First-principles data

According to vdW-DF, HfZn3AlGa2 (P1) (remark: doubtful: it includes the strain energy of another functional's geometry) has a ΔHf of -0.1 eV atom⁻¹. At the SevenNet-l3i5 (machine-learned potential) level, GaZr4SiC2 (P-6m2, no. 187) shows a ΔHf of -0.8 eV atom⁻¹. At the r²SCAN level, Sn2PbBaO6 (P4/mmm, no. 123) shows a ΔHf of -2.0 eV atom⁻¹. According to RPA@r²SCAN, SnCu2MgS4 (I-42m, no. 121) has a ΔHf of -0.8 eV atom⁻¹. At the RPA@r²SCAN level, Bi2PS (R-3m, no. 166) shows a ΔHf of 0.0 eV atom⁻¹. At the WC level, LaAgAuGa2 (P4/nmm) (remark: doubtful: it includes the strain energy of another functional's geometry) shows a ΔHf of -0.5 eV atom⁻¹. According to PET-OMAD-S (machine-learned potential), Li2Au (I41/amd, no. 141) has a ΔHf of -0.4 eV atom⁻¹. According to SevenNet-l3i5 (machine-learned potential), Zn2Ir2La (I4/mmm, no. 139) has a ΔHf of -0.4 eV atom⁻¹. At the SG4 level, WSi8 (I4/mmm, no. 139) shows a ΔHf of 0.1 eV atom⁻¹. At the GGA-PBEsol level, ordered Ge0.5Sn0.5Se0.25Te0.75 (C2/m, no. 12) shows a ΔHf of -0.2 eV atom⁻¹. At the HSE level, TiAlLiSe4 (I-4, no. 82) shows a ΔHf of -1.1 eV atom⁻¹. At the MACE-MPA-0 (machine-learned potential) level, ordered Mg0.125Cd0.5Zn0.375S (P3m1, no. 156) shows a ΔHf of -0.8 eV atom⁻¹. At the MACE-MPA-0 (machine-learned potential) level, ordered Hf0.75Zr0.25Ru (C2/m, no. 12) shows a ΔHf of -0.8 eV atom⁻¹. According to SevenNet-l3i5 (machine-learned potential), SnSe2 (R-3m, no. 166) (remark: doubtful: it includes the strain energy of another functional's geometry) has a ΔHf of -0.3 eV atom⁻¹. Measurements on SnSe2 (P-3m1) find a formation enthalpy of -124.7 kJ/mol (298 K). According to MS0, TaHf4C5 (I4/m, no. 87) (remark: doubtful: it includes the strain energy of another functional's geometry) has a ΔHf of -0.9 eV atom⁻¹. According to WC, Al2Pd5 (C2/c, no. 15) (remark: doubtful: it includes the strain energy of another functional's geometry) has a ΔHf of -0.7 eV atom⁻¹.